First-principles data

crystal; space group; system; theory; remark; result
orthorhombic WMoO6; No. 38; -; GLLB-SC; doubtful; direction-averaged hole mass mh (harmonic mean) 2.369 m₀
rhombohedral BaCaF2Cl2; No. 166; at 1 GPa; LDA; -; direction-averaged hole mass mh (harmonic mean) 3.685 m₀
Al5GaN6; P4/mmm; on the lattice of Al5InN6; GGA-PBEsol; doubtful; direction-averaged hole mass mh (harmonic mean) 0.542 m₀
tetragonal In3Al2P5; No. 119; biaxial ε∥ = +2%, (001) plane; r2SCAN+D4; -; direction-averaged hole mass mh (harmonic mean) 0.266 m₀
monoclinic SnGe3SeTe3; No. 8; biaxial ε∥ = +1%, (001) plane; GGA-PBE; -; "direction-averaged hole mass mh (harmonic mean) 0.261 m₀; total energy per atom referenced to zero strain 1.414 meV per atom; mean in-plane stress (negative in compression) 0.844 GPa"
Sn3ZnO4; -; ultrathin sheet; GGA-PBEsol; -; direction-averaged hole mass mh (harmonic mean) 4.553 m₀
InGa4AlN6; Cm; -; revPBE; -; direction-averaged hole mass mh (harmonic mean) 0.510 m₀
tetragonal BaAl2ZrO6; No. 123; -; GGA-PBE; -; direction-averaged hole mass mh (harmonic mean) 0.814 m₀
orthorhombic RbNa5S6; No. 38; -; WC; -; direction-averaged hole mass mh (harmonic mean) 1.310 m₀
hexagonal yttrium(III) chloride; No. 176; at 2 GPa; GGA-PBEsol; doubtful; direction-averaged hole mass mh (harmonic mean) 1.093 m₀
GaAlNP; Pmc21; -; revPBE+D3; doubtful: the gap is so narrow that the bands may be inverted; direction-averaged hole mass mh (harmonic mean) 0.469 m₀
tetragonal Ca2TiSiO6; No. 123; -; GGA-PBE; doubtful; direction-averaged hole mass mh (harmonic mean) 1.119 m₀
trigonal Mg4SeTe3; No. 156; -; GGA-PBE; -; direction-averaged hole mass mh (harmonic mean) 0.515 m₀
tetragonal barium aluminum tantalate; No. 123; under +5.4% shear between [100] and [001]; GGA-PBE; doubtful; direction-averaged hole mass mh (harmonic mean) 1.519 m₀
monoclinic W2SSe3; No. 12; under +3% shear between [010] and [100]; GFN1-xTB (tight binding); -; "direction-averaged hole mass mh (harmonic mean) 0.763 m₀; total energy per atom referenced to zero strain 0.887 meV per atom; shear stress τ 0.502 GPa"
orthorhombic Pb3Zr2TiO9; No. 38; biaxial ε∥ = -4.5%, (100) plane; r²SCAN; -; "direction-averaged hole mass mh (harmonic mean) 0.631 m₀; total energy per atom referenced to zero strain 46.93 meV per atom; mean in-plane stress (negative in compression) -13.42 GPa"